HSE06 hybrid DFT predicts that the (110) surface of TiRh4Al5 (P4/mmm) (4.2 Å film) has a density of states within about 0.2 eV of the Fermi energy of 0.445 states/eV per atom.
HSE06 hybrid DFT predicts that the Ca$_{\mathrm{Sr}}$ defect in SrH$_{2}$O$_{2}$ (Pnma) (substituted fraction x = 1/8) has a calculated maximum bandgap in the neighbourhood of the Fermi energy of 5.781 eV and a calculated E$_{LUMO}$ − E$_{HOMO}$ of 5.781 eV.
DFT (PBEsol) predicts that NaAgGaAlO$_{4}$ (I$\bar{4}$) (remark: doubtful: the cell and its end members may not have kept one structure) has a mixing energy relative to Ag$_{2}$GaAlO$_{4}$ and Na$_{2}$GaAlO$_{4}$ in the I$\bar{4}$ structure of 1.822 meV/atom.
r²SCAN+SOC gives the V$_{\mathrm{Sr}}^{0}$ defect in Sr$_{2}$Cu$_{4}$GeP$_{3}$ (P$\bar{4}$m2) (40-atom host supercell) a density of states within about 0.4 eV of the Fermi energy of 0.335 states/eV per atom.
r2SCAN meta-GGA predicts that a (11$\bar{2}$0) surface slab of CsReCl$_{6}$ (thickness ≈ 14 Å, indices referred to the ordered cell) has a work function Φ of 6.46 eV.
SOGGA gives trigonal Cs2ThI6 (No. 164) (remark: doubtful: it includes the strain energy of another functional's geometry) a heat of formation of -1.57 eV atom⁻¹.
HSE06+D3 predicts that a free-standing 2D crystal of SbSe$_{2}$ (C2/m) (1-layer) has a calculated band gap of 1.69 eV.
r2SCAN meta-GGA gives the Ta$_{\mathrm{Zr}}$ defect in CaZrCu$_{2}$ (P4/mmm) (substituted fraction x = 1/8) a density of states within about 0.4 eV of the Fermi energy of 0.760 states/eV per atom.
HSE06 hybrid DFT gives the P$_{\mathrm{Te}}$ defect in Sc$_{4}$CuTe (P2$_{1}$/m) (25% P substitution) a density of states within about 0.4 eV of the Fermi energy of 0.682 states/eV per atom.
r2SCAN meta-GGA predicts that the (100) face of AgCuAu$_{2}$Sn$_{2}$ (Immm) (4.0-Å-thick slab) (remark: doubtful) has a density of states within about 0.2 eV of the Fermi energy of 0.322 states/eV per atom.
DFT (PBEsol) predicts that the V$_{\mathrm{As}}^{0}$ defect in SrAuAs (P6$_{3}$/mmc) (24-atom supercell, elemental reference states) (remark: doubtful) has an E$_{f}$ of 2.57 eV.
HISS gives Co$_{2}$Ni$_{2}$GeSi$_{3}$ (Fmm2) a net magnetization of 0.26 μB per atom.